DFT results

Compound	Symmetry	Method	Calculated DD-RSH-CAM direct–fundamental gap difference Eg,dir − Eg [eV]
C2H	R-3m	DD-RSH-CAM	0.00